First-principles data

- W self-diffusion (bulk): RPBE (remark: the same calculation in r2SCAN missed its lab check; the path in the bulk is nearly flat, and its top is unsure) migration barrier of the W self-interstitial 0.00 eV